{"compound": "delafossite copper aluminum oxide", "space_group": "R-3m, rhombohedral", "system": "(10-10) biaxial strain, ε_∥ = +3%, ε_⊥ = 0", "method": "r²SCAN", "nearest-neighbor distance averaged over all atoms [angstrom]": 1.916, "minimum first-shell distance around O [angstrom]": 1.914, "maximum first-shell O–neighbour separation r_max [angstrom]": 1.949}
{"compound": "GeBi2SeTe3", "space_group": "R3m", "system": "+3.6% biaxial strain in the (11-20) plane, other dimensions held", "method": "r2SCAN+rVV10", "nearest-neighbor distance averaged over all atoms [angstrom]": 2.973, "minimum first-shell distance around Ge [angstrom]": 2.841, "maximum first-shell Ge–neighbour separation r_max [angstrom]": 3.360}
{"compound": "Sc3Pd2Au", "space_group": "P4/mmm", "system": "on the lattice of Sc3Pd2Ni", "method": "r²SCAN", "nearest-neighbor distance averaged over all atoms [angstrom]": 2.802, "mean distance d_avg of the 8 nearest atoms from the Au site [angstrom]": 2.847}
{"compound": "LiSrAs", "space_group": "P4/nmm, tetragonal", "system": "same cell size and shape as LiSrP", "method": "HSE", "nearest-neighbor distance averaged over all atoms [angstrom]": 2.787, "mean distance d_avg of the 4 nearest atoms from the As site [angstrom]": 2.635}
{"compound": "GeZr2TiO8", "space_group": "Cmm2, orthorhombic", "system": "same cell size and shape as HfZr2TiO8", "method": "HSE", "nearest-neighbor distance averaged over all atoms [angstrom]": 1.971, "mean distance d_avg of the 6 nearest atoms from the Ge site [angstrom]": 1.967}
{"compound": "Ca3STe2", "space_group": "I4/mmm, tetragonal", "system": "same cell size and shape as Sr3STe2", "method": "r²SCAN", "nearest-neighbor distance averaged over all atoms [angstrom]": 3.042, "mean distance d_avg of the 6 nearest atoms from the Ca site [angstrom]": 3.261}
{"compound": "ScTi5", "space_group": "P-62m, hexagonal", "system": "same cell size and shape as ScHf5", "method": "r²SCAN", "nearest-neighbor distance averaged over all atoms [angstrom]": 3.074, "mean distance d_avg of the 12 nearest atoms from the Ti site [angstrom]": 3.166}
{"compound": "LiO8", "space_group": "Cm, monoclinic", "system": "[010]–[100] shear strain: +1.5%", "method": "r²SCAN", "remark": "doubtful: two programs disagree under PBEsol", "nearest-neighbor distance averaged over all atoms [angstrom]": 1.315, "minimum first-shell distance around O [angstrom]": 1.210, "maximum first-shell O–neighbour separation r_max [angstrom]": 1.235}
{"compound": "BeZnTe2", "space_group": "P-4m2, tetragonal", "system": "+1.5% strain along [001], no Poisson relaxation", "method": "r²SCAN", "nearest-neighbor distance averaged over all atoms [angstrom]": 2.530, "minimum first-shell distance around Te [angstrom]": 2.495, "maximum first-shell Te–neighbour separation r_max [angstrom]": 2.636}
{"compound": "full-Heusler FeCo2Ge", "system": "+2.4% strain along [110], no Poisson relaxation", "method": "r²SCAN", "nearest-neighbor distance averaged over all atoms [angstrom]": 2.469, "minimum first-shell distance around Ge [angstrom]": 2.469, "maximum first-shell Ge–neighbour separation r_max [angstrom]": 2.510}
{"compound": "MgAs2", "space_group": "I4122", "system": "+3.6% shear strain between [110] and [001]", "method": "r²SCAN", "nearest-neighbor distance averaged over all atoms [angstrom]": 2.524, "minimum first-shell distance around Mg [angstrom]": 2.644, "maximum first-shell Mg–neighbour separation r_max [angstrom]": 2.691}
{"compound": "Eu2PdCuP2", "space_group": "P-6m2, hexagonal", "system": "same cell size and shape as Ca2PdCuP2", "method": "GGA-PBEsol", "nearest-neighbor distance averaged over all atoms [angstrom]": 2.565, "mean distance d_avg of the 12 nearest atoms from the Eu site [angstrom]": 3.072}
{"compound": "rutile titanium dioxide", "space_group": "P4_2/mnm, tetragonal", "system": "[110]–[001] shear strain: +5.4%", "method": "r²SCAN", "nearest-neighbor distance averaged over all atoms [angstrom]": 1.935, "minimum first-shell distance around O [angstrom]": 1.921, "maximum first-shell O–neighbour separation r_max [angstrom]": 1.982}
{"compound": "Mg3GeSe4", "space_group": "I-42m, tetragonal", "system": "same cell size and shape as Mg3SnSe4", "method": "r²SCAN", "nearest-neighbor distance averaged over all atoms [angstrom]": 2.638, "mean distance d_avg of the 4 nearest atoms from the Ge site [angstrom]": 2.772}
{"compound": "BaPtAlSn2", "space_group": "Imm2", "system": "on the lattice of BaPtInSn2", "method": "r²SCAN", "nearest-neighbor distance averaged over all atoms [angstrom]": 2.857, "mean distance d_avg of the 2 nearest atoms from the Al site [angstrom]": 2.663}
{"compound": "Na2Se5", "space_group": "C2/m, monoclinic", "system": "same cell size and shape as Na2Te5", "method": "r²SCAN", "nearest-neighbor distance averaged over all atoms [angstrom]": 2.644, "average Se-site bond length (first coordination sphere) [angstrom]": 3.145}
{"compound": "Y4SbP2Se", "space_group": "P2/m, monoclinic", "system": "same cell size and shape as Y4AsP2Se", "method": "r²SCAN", "nearest-neighbor distance averaged over all atoms [angstrom]": 2.821, "mean distance d_avg of the 6 nearest atoms from the Sb site [angstrom]": 2.961}
{"compound": "Lu6TeO12", "space_group": "R-3, rhombohedral", "system": "same cell size and shape as Y6TeO12", "method": "GGA-PBEsol", "nearest-neighbor distance averaged over all atoms [angstrom]": 2.097, "mean distance d_avg of the 7 nearest atoms from the Lu site [angstrom]": 2.335}
{"compound": "In3Al2N3P2", "space_group": "R3m, rhombohedral", "system": "same cell size and shape as Ga3Al2N3P2", "method": "r²SCAN", "nearest-neighbor distance averaged over all atoms [angstrom]": 1.993, "average In-site bond length (first coordination sphere) [angstrom]": 2.072}
{"compound": "lead bromide", "space_group": "Pnma, orthorhombic", "system": "same cell size and shape as PbCl2", "method": "GGA-PBEsol", "nearest-neighbor distance averaged over all atoms [angstrom]": 2.959, "average Br-site bond length (first coordination sphere) [angstrom]": 3.008}
{"compound": "1T-titanium ditelluride", "system": "[1-100]–[11-20] shear strain: +3%", "method": "r2SCAN+D3(BJ)", "nearest-neighbor distance averaged over all atoms [angstrom]": 2.748, "minimum first-shell distance around Ti [angstrom]": 2.748, "maximum first-shell Ti–neighbour separation r_max [angstrom]": 2.774}
{"compound": "KInSe", "space_group": "Cmcm, orthorhombic", "system": "same cell size and shape as KAuSe", "method": "r²SCAN", "nearest-neighbor distance averaged over all atoms [angstrom]": 2.937, "mean distance d_avg of the 2 nearest atoms from the In site [angstrom]": 2.973}
{"compound": "MgRuCoSi", "space_group": "F-43m, cubic", "system": "same cell size and shape as MgRuRhSi", "method": "r²SCAN", "nearest-neighbor distance averaged over all atoms [angstrom]": 2.572, "mean distance d_avg of the 8 nearest atoms from the Co site [angstrom]": 2.572}
{"compound": "ordered In0.75Ga0.25S", "space_group": "R3m, rhombohedral", "system": "same cell size and shape as In3GaSe4", "method": "r2SCAN+D3(BJ)", "nearest-neighbor distance averaged over all atoms [angstrom]": 2.523, "mean distance d_avg of the 3 nearest atoms from the S site [angstrom]": 2.523}